Relaxed structures from a DFT study of Al(N(CH3)3) adsorbed on Al-terminated NiAl(100)

They can include metastable forms and reference structures, such as a clean host or a free molecule. Learned potentials proposed many of the starting structures, and made any amorphous part.

A slab (Al49C3H9NNi36), relaxed in rev-vdW-DF2 with the first 48 atoms held:
98
Lattice="10.3862 0 0 -3.9947 9.5872 0 0 0 27.5" pbc="T T F"
Al 1.997 0.4 6
Al 5.992 1.198 6
Al -0.399 1.997 6
Al 3.595 2.796 6
Al 7.59 3.595 6
Al 1.198 4.394 6
Al 5.193 5.193 6
Al -1.198 5.992 6
Al 2.796 6.791 6
Al 6.791 7.59 6
Al 0.399 8.389 6
Al 4.394 9.188 6
Ni 0 0 7.44
Ni 3.995 0.799 7.44
Ni 7.989 1.598 7.44
Ni 1.598 2.397 7.44
Ni 5.593 3.196 7.44
Ni -0.799 3.995 7.44
Ni 3.196 4.794 7.44
Ni 7.19 5.593 7.44
Ni 0.799 6.392 7.44
Ni 4.794 7.19 7.44
Ni -1.598 7.989 7.44
Ni 2.397 8.788 7.44
Al 1.997 0.4 8.881
Al 5.992 1.198 8.881
Al -0.399 1.997 8.881
Al 3.595 2.796 8.881
Al 7.59 3.595 8.881
Al 1.198 4.394 8.881
Al 5.193 5.193 8.881
Al -1.198 5.992 8.881
Al 2.796 6.791 8.881
Al 6.791 7.59 8.881
Al 0.399 8.389 8.881
Al 4.394 9.188 8.881
Ni 0 0 10.321
Ni 3.995 0.799 10.321
Ni 7.989 1.598 10.321
Ni 1.598 2.397 10.321
Ni 5.593 3.196 10.321
Ni -0.799 3.995 10.321
Ni 3.196 4.794 10.321
Ni 7.19 5.593 10.321
Ni 0.799 6.392 10.321
Ni 4.794 7.19 10.321
Ni -1.598 7.989 10.321
Ni 2.397 8.788 10.321
Al 1.989 0.419 11.791
Al 5.977 1.191 11.76
Al -0.385 2.004 11.76
Al 3.604 2.777 11.791
Al 7.591 3.611 11.76
Al 1.212 4.37 11.764
Al 5.215 5.192 11.791
Al -1.226 5.995 11.764
Al 2.824 6.788 11.764
Al 6.77 7.59 11.791
Al 0.386 8.413 11.765
Al 4.393 9.172 11.76
Ni 0.799 6.391 13.065
Ni 10.327 0.039 13.22
Ni 7.989 1.598 13.157
Ni 5.651 3.157 13.221
Ni -0.786 4.014 13.172
Ni 3.197 4.793 13.188
Ni -1.599 7.99 13.188
Ni 2.384 8.769 13.174
Ni 3.982 0.78 13.328
Ni 1.61 2.416 13.333
Ni 7.203 5.612 13.332
Ni 4.782 7.172 13.329
Al 1.95 0.368 14.643
Al 6.032 1.163 14.619
Al -0.441 2.032 14.618
Al 3.643 2.827 14.642
Al 7.639 3.571 14.618
Al 5.182 5.138 14.642
Al 6.801 7.646 14.643
Al 4.346 9.212 14.619
Al 1.194 4.423 14.672
Al -1.17 5.998 14.672
Al 2.771 6.783 14.675
Al 0.402 8.364 14.675
Al 0.801 6.398 16.321
N 0.814 6.475 18.395
H 2.723 7.39 18.433
H -0.929 7.674 18.44
H 1.349 8.523 18.388
H 2.32 4.995 18.535
H -1.224 5.918 18.529
H 0.649 4.373 18.582
C 1.711 7.579 18.817
C 1.31 5.181 18.924
C -0.567 6.73 18.87
H 1.734 7.649 19.918
H 1.332 5.205 20.027
H -0.585 6.789 19.972
